Calculated properties

PaCsTeO6 in Imma was studied in HSE, where its theoretical E_gap equals 4.00 eV.
Within r²SCAN, RbKRh2O4 (rubidium potassium rhodium oxide) in P-6m2 is found to have a mh (∥ ab) of 5.1 m0 and a hole effective mass along the c axis of 9.5 m0.
BaZrAs2 in R-3m was studied in r²SCAN+rVV10, where its shear modulus μ equals 42.5 GPa, its elastic modulus equals 106 GPa, its Poisson's coefficient ν equals 0.25, its crystallographic density Dx equals 5.89 g/cm^3, its B equals 69.5 GPa and its universal anisotropy factor AU equals 1.3.
Ca4Al6CrO16 in I-4 was studied in r²SCAN, where its splitting of the top two valence bands equals 0.00 eV.
Within r²SCAN, the Y-Mg-In compound Y3MgIn2 in Cmmm is found to have a lightness (L*) of 81, a CIE a* of 0.00, a yellowness (b*) of 1 and a CIELAB chroma C* of 1.
Within r²SCAN+U, sodium nickel carbonophosphate (Na3Ni(CO3)(PO4)) in P2_1/m is found to have an elastic tensor component C44 of 5.4 GPa, an elastic tensor component C55 of 43.5 GPa, an elastic tensor component C66 of 30.4 GPa, an elastic tensor component C15 of 8.1 GPa, an elastic tensor component C25 of 4.6 GPa and an elastic tensor component C35 of 0.9 GPa.
Within r²SCAN+rVV10, Rb2CeSc2S6 (rubidium cerium scandium sulfide) in C2/m is found to have an average Bader volume of Rb of 28.0 Å^3, an average Bader volume of Ce of 18.1 Å^3, an average Bader volume of Sc of 10.3 Å^3 and an average Bader volume of S of 32.1 Å^3.
RbKTiO3 in P21/m was studied in r²SCAN shifted to the HSE06 gap, where its direct-transition absorption onset at α = 1 × 10⁴ cm⁻¹ equals 5.30 eV, its theoretical absorption onset energy minus bandgap equals 0.02 eV, its direct-transition absorption onset at α = 10 × 10⁴ cm⁻¹ equals 5.50 eV, its optical absorption coefficient for vertical transitions at a wavelength of 589 nm equals 0.00 per μm and its ideal solar cell efficiency η (thickness L = 0.5 μm, direct absorption) equals 0.0 %.
Within r²SCAN, La2Co3Si5 (lanthanum cobalt silicide) in Ibam is found to have a Vzz at the La nucleus of 4.20 ×10²¹ V/m², a La quadrupolar asymmetry parameter ηQ of 0.35, a La NQCC (absolute value) of 20.9 MHz and a maximum lanthanum nuclear quadrupole resonance (NQR) frequency of 4.43 MHz.
Within r²SCAN, TiHfCAs in P-6m2 is found to have a closest Ti–C contact distance of 2.24 Å, a closest Hf–C contact distance of 2.29 Å, a closest Ti–As contact distance of 2.61 Å and a closest Hf–As contact distance of 2.71 Å.
Within r²SCAN+rVV10, C5H6AgN3O2 in Fdd2 is found to have an occupation n_4d per Ag atom of 9.8, an Ag 4d-band center vs. VBM (occupied states) of -2.63 eV, an occupation n_2p per C atom of 2.5, a C 2p-band center vs. VBM (occupied states) of -5.86 eV, an occupation n_2p per O atom of 4.5 and an O 2p-band center vs. VBM (occupied states) of -3.97 eV.
Within r²SCAN, Pt2AgB (platinum silver boride) in R-3m is found to have a density of states at the Fermi energy of 0.25 per eV per atom.
the Ni-Pd-In compound NiPd4In5 in P4/mmm was studied in r²SCAN, where its enthalpy of formation equals -0.47 eV per atom.
Within r²SCAN, the Ta-Nb-Sn compound Ta4NbSn in C2/m is found to have an imaginary part of the dielectric constant due to interband transitions at 0.5 eV of 69, an imaginary part of the dielectric constant due to interband transitions at 0.75 eV of 49, an imaginary part of the dielectric constant due to interband transitions at 1 eV of 42, an imaginary part of the dielectric constant due to interband transitions at 1.25 eV of 35, an imaginary part of the dielectric constant due to interband transitions at 1.5 eV of 29 and an imaginary part of the dielectric constant due to interband transitions at 2 eV of 24.
BaNi3S3 (barium nickel sulfide) in P6_3/m was studied in r²SCAN, where its net magnetization equals 0.00 μ_B/atom.
the Fe-Rh-Zn compound FeRh5Zn4 in P4/mmm was studied in r²SCAN, where its bulk elastic modulus equals 200 GPa.